crystal & symmetry & method & theoretical difference between the direct and fundamental G0W0 band gaps without excitonic effects [eV] \\
\hline
ScAlCO & R-3m & G0W0@r²SCAN & 1.32 \\
hexagonal Na2 O2 & P-62m, No. 189 & G0W0@r²SCAN & 0.46 \\
trigonal Mo1 O6 Sc2 & P312, No. 149 & G0W0@r²SCAN & 0.00 \\
monoclinic O5 Te1 Th1 & C2/c, No. 15 & G0W0@r²SCAN & 0.26 \\